{"compound": "chalcopyrite copper aluminium disulphide", "system": "-1.5% isotropic strain within the (110) plane", "method": "DFT-HSE06", "calculated band gap [eV]": 3.09, "experiment": "unstrained CuAlS2 (chalcopyrite, I-42d): band gap = 3.5 eV"}